Relaxed structures from a DFT study of N on O's site next to a vacancy of O in SnO (P4/nmm)

They can include metastable forms, forms that only their symmetry keeps from distorting, and reference structures, such as a clean host or a free molecule. Many lattices were held, and may come from another functional. Learned potentials proposed many of the starting structures, and made any amorphous part.

A supercell with the defect (1 N, 34 O and 36 Sn atoms, charge -1), relaxed in r2SCAN:
71
Lattice="-3.8079 3.8079 -9.8774 11.4238 0 0 -3.8079 -11.4238 0" pbc="T T T"
O -2.828 -4.764 -9.86
O 0.907 -4.744 -9.859
N 2.91 -2.811 -9.863
O -2.909 -0.919 -9.871
O 1.004 2.788 -9.865
O -4.68 -6.704 -9.835
O 2.826 -6.635 -9.795
O -6.594 -4.832 -9.843
O 2.911 0.877 -9.818
O 4.751 2.852 -9.831
Sn 1.014 -2.796 -8.756
Sn -6.644 -6.661 -8.693
Sn -2.806 -6.682 -8.722
Sn 0.926 -6.64 -8.71
Sn -2.864 -2.832 -8.747
Sn 4.741 -2.799 -8.718
Sn 0.958 0.902 -8.738
Sn 4.821 0.891 -8.711
Sn -2.857 0.986 -8.737
Sn -4.749 -8.562 -6.096
Sn -0.92 -8.609 -6.108
Sn 2.853 -8.555 -6.1
Sn -0.937 -4.745 -6.117
Sn 2.856 -4.747 -6.088
Sn 6.691 -4.749 -6.106
Sn 2.876 -0.962 -6.085
Sn -0.957 -0.939 -6.113
Sn 6.702 -0.945 -6.084
O -0.936 -6.684 -4.999
O 4.77 -4.77 -4.965
O -0.945 -2.83 -4.964
O 0.958 -0.943 -4.982
O -2.827 -8.59 -4.945
O 0.962 -8.572 -4.933
O 4.77 -8.526 -4.946
O -4.73 -6.655 -4.944
O 2.852 -6.647 -4.915
O -2.817 -4.761 -4.94
O 0.946 -4.743 -4.919
O 2.865 -2.853 -4.926
O 6.687 -2.878 -4.933
O 4.802 -0.963 -4.923
O 8.572 -0.944 -4.902
O 2.888 0.93 -4.921
O -0.96 0.968 -4.936
O 6.681 0.981 -4.947
Sn -2.821 -6.675 -3.811
Sn 0.932 -6.661 -3.778
Sn 4.78 -6.645 -3.785
Sn -2.826 -2.851 -3.774
Sn 4.79 -2.869 -3.78
Sn 0.932 -2.845 -3.777
Sn 0.956 0.943 -3.782
Sn 4.789 0.948 -3.773
Sn 8.577 0.98 -3.77
Sn 2.862 -8.54 -1.155
Sn 6.705 -4.819 -1.176
Sn 2.802 -4.74 -1.18
Sn -0.937 -8.597 -1.137
Sn 6.703 -8.496 -1.107
Sn -1.057 -4.718 -1.122
Sn 6.705 -1.007 -1.129
Sn 2.883 -0.939 -1.148
Sn 10.457 -0.866 -1.136
O -0.95 -6.691 -0.05
O 4.711 -4.702 -0.103
O 2.849 -10.487 -0.048
O 2.823 -6.616 -0.039
O -0.917 -2.761 -0.025
O 2.811 -2.827 -0.01
O 0.963 -0.881 -0.028

A supercell with the defect (1 N, 34 O and 36 Sn atoms, charge -1), relaxed in HSE06:
71
Lattice="-3.8079 3.8079 -9.8774 11.4238 0 0 -3.8079 -11.4238 0" pbc="T T T"
O -2.822 -4.766 -9.861
O 0.904 -4.745 -9.857
N 2.908 -2.812 -9.863
O -2.91 -0.921 -9.868
O 1.002 2.787 -9.864
O -4.675 -6.701 -9.834
O 2.822 -6.638 -9.794
O -6.598 -4.837 -9.848
O 2.908 0.876 -9.816
O 4.749 2.85 -9.834
Sn -2.862 -2.835 -8.755
Sn 1.016 -2.801 -8.762
Sn -6.645 -6.659 -8.702
Sn -2.803 -6.68 -8.729
Sn 0.925 -6.642 -8.717
Sn 4.739 -2.8 -8.724
Sn 0.958 0.902 -8.747
Sn 4.822 0.893 -8.72
Sn -2.856 0.987 -8.746
Sn -4.749 -8.561 -6.086
Sn -0.923 -8.604 -6.1
Sn 2.853 -8.555 -6.096
Sn -0.936 -4.744 -6.107
Sn 2.854 -4.748 -6.079
Sn 6.69 -4.749 -6.098
Sn 2.875 -0.96 -6.08
Sn -0.956 -0.939 -6.106
Sn 6.699 -0.946 -6.08
O -0.936 -6.683 -4.993
O 4.766 -4.771 -4.965
O -0.943 -2.829 -4.961
O 0.96 -0.941 -4.984
O 6.681 0.981 -4.952
O -2.829 -8.587 -4.941
O 0.961 -8.571 -4.939
O 4.77 -8.525 -4.945
O -4.73 -6.652 -4.94
O 2.852 -6.648 -4.916
O -2.817 -4.76 -4.941
O 0.947 -4.743 -4.914
O 2.865 -2.85 -4.931
O 6.684 -2.88 -4.933
O 4.801 -0.963 -4.926
O 8.569 -0.947 -4.904
O 2.888 0.932 -4.924
O -0.961 0.967 -4.935
Sn -2.822 -6.671 -3.816
Sn 0.933 -6.662 -3.785
Sn 4.777 -6.645 -3.794
Sn -2.827 -2.853 -3.78
Sn 4.787 -2.867 -3.789
Sn 0.933 -2.843 -3.784
Sn 0.956 0.944 -3.789
Sn 4.788 0.949 -3.785
Sn 8.574 0.978 -3.78
Sn 6.696 -4.822 -1.167
Sn 2.8 -4.742 -1.172
Sn -0.936 -8.598 -1.129
Sn 2.862 -8.541 -1.148
Sn 6.702 -8.495 -1.101
Sn -1.054 -4.722 -1.111
Sn 6.703 -1.007 -1.12
Sn 2.883 -0.937 -1.139
Sn 10.459 -0.866 -1.128
O 4.709 -4.704 -0.102
O 2.85 -10.49 -0.047
O -0.947 -6.699 -0.049
O 2.82 -6.616 -0.042
O -0.911 -2.755 -0.025
O 2.807 -2.827 -0.013
O 0.967 -0.874 -0.029

A supercell with the defect (1 N, 34 O and 36 Sn atoms, charge -1), relaxed in PBEsol:
71
Lattice="-3.8079 3.8079 -9.8774 11.4238 0 0 -3.8079 -11.4238 0" pbc="T T T"
O -2.847 -4.755 -9.859
O 0.919 -4.728 -9.874
N 2.929 -2.806 -9.852
O 1.016 2.786 -9.862
O -4.688 -6.719 -9.834
O 2.83 -6.633 -9.805
O -6.589 -4.832 -9.813
O 2.933 0.867 -9.819
O 4.747 2.864 -9.81
Sn -6.646 -6.682 -8.681
Sn -2.807 -6.681 -8.713
Sn 0.925 -6.618 -8.703
Sn -2.876 -2.824 -8.736
Sn 1.021 -2.788 -8.747
Sn 4.74 -2.824 -8.682
Sn 0.968 0.894 -8.729
Sn 4.816 0.925 -8.671
Sn -2.86 0.981 -8.728
Sn -4.741 -8.562 -6.107
Sn -0.924 -8.613 -6.118
Sn 2.851 -8.551 -6.112
Sn 6.692 -4.753 -6.116
Sn -0.939 -4.741 -6.129
Sn 2.857 -4.749 -6.096
Sn 2.879 -0.97 -6.098
Sn -0.959 -0.943 -6.125
Sn 6.704 -0.941 -6.098
O 4.775 -8.523 -4.957
O -0.937 -6.682 -5.013
O 4.773 -4.779 -4.962
O -0.949 -2.829 -4.959
O 0.96 -0.955 -4.989
O -2.822 -8.594 -4.937
O 0.955 -8.572 -4.937
O -4.723 -6.657 -4.943
O 2.849 -6.649 -4.91
O -2.819 -4.759 -4.94
O 0.946 -4.739 -4.921
O 2.872 -2.857 -4.924
O 6.685 -2.878 -4.944
O 4.806 -0.96 -4.927
O 8.57 -0.941 -4.896
O 2.886 0.925 -4.925
O -0.956 0.964 -4.943
O 6.681 0.989 -4.949
Sn -2.819 -6.674 -3.802
Sn 0.926 -6.662 -3.775
Sn 4.787 -6.648 -3.772
Sn -2.829 -2.851 -3.763
Sn 4.796 -2.87 -3.774
Sn 0.931 -2.846 -3.767
Sn 0.957 0.933 -3.775
Sn 4.788 0.948 -3.768
Sn 8.578 0.986 -3.766
Sn 2.854 -8.528 -1.165
Sn 6.722 -4.826 -1.186
Sn 2.809 -4.742 -1.189
Sn 2.889 -0.949 -1.159
Sn -0.948 -8.597 -1.139
Sn 6.715 -8.49 -1.112
Sn -1.043 -4.712 -1.147
Sn 6.71 -1.003 -1.135
Sn 10.445 -0.871 -1.145
O 2.848 -10.468 -0.051
O 4.726 -4.71 -0.112
O -0.975 -6.665 -0.05
O 2.819 -6.613 -0.027
O 0.897 -4.72 -0.007
O 2.823 -2.833 -0.003
O 10.473 -2.78 -0.015
O 0.951 -0.906 -0.038

A supercell with the defect (1 N, 34 O and 36 Sn atoms, charge -1), relaxed in RPBE:
71
Lattice="-3.8079 3.8079 -9.8774 11.4238 0 0 -3.8079 -11.4238 0" pbc="T T T"
O 3.097 0.767 -9.868
O 6.449 0.869 -9.876
O 1.108 2.726 -9.86
O 2.864 -6.618 -9.819
O -2.965 -4.684 -9.827
N 3.035 -2.784 -9.834
O -0.929 0.938 -9.781
O -6.511 -4.862 -9.717
O 4.724 2.949 -9.707
Sn -6.627 -6.78 -8.659
Sn -2.832 -6.685 -8.696
Sn 0.928 -6.503 -8.666
Sn -2.923 -2.757 -8.715
Sn 1.079 -2.784 -8.724
Sn -2.882 0.929 -8.696
Sn 1.054 0.858 -8.686
Sn 4.763 -2.99 -8.557
Sn 4.763 1.102 -8.52
Sn -4.716 -4.777 -6.154
Sn -0.973 -4.715 -6.17
Sn -4.721 -8.602 -6.14
Sn -0.918 -8.591 -6.132
Sn 2.829 -8.528 -6.108
Sn 2.88 -4.747 -6.106
Sn 2.907 -0.992 -6.123
Sn -0.956 -0.921 -6.145
Sn 6.675 -0.919 -6.143
O 4.767 -8.54 -4.986
O -4.707 -6.71 -4.965
O -0.95 -6.646 -5.024
O 0.931 -4.714 -4.972
O 6.689 -2.865 -5.002
O -0.976 -2.806 -4.963
O 0.981 -0.971 -4.976
O -2.788 -8.619 -4.94
O 0.932 -8.535 -4.879
O 2.843 -6.629 -4.878
O -2.84 -4.758 -4.915
O 4.818 -4.802 -4.944
O 2.9 -2.888 -4.873
O 4.809 -0.972 -4.895
O 8.552 -0.889 -4.916
O 2.91 0.918 -4.949
O -0.932 0.961 -4.886
O 6.637 1.014 -4.931
Sn -2.826 -6.685 -3.763
Sn 4.815 -6.671 -3.739
Sn 0.904 -6.62 -3.748
Sn 4.837 -2.882 -3.733
Sn -2.858 -2.823 -3.749
Sn 0.933 -2.843 -3.745
Sn 0.991 0.92 -3.732
Sn 4.772 0.946 -3.714
Sn 8.56 0.995 -3.729
Sn 6.707 -4.87 -1.282
Sn -0.938 -4.683 -1.326
Sn -0.971 -8.575 -1.179
Sn 2.813 -8.472 -1.209
Sn 6.759 -8.479 -1.156
Sn 2.861 -4.736 -1.238
Sn 2.922 -1.053 -1.199
Sn 6.742 -0.97 -1.174
Sn 10.392 -0.897 -1.163
O 4.795 -4.733 -0.159
O 2.818 -10.374 -0.055
O 4.765 -8.475 -0.084
O -1.124 -6.468 -0.062
O 0.904 -4.674 -0.137
O 0.878 -1.046 -0.072
O -0.89 -10.633 -0.025
O 2.801 -6.584 0
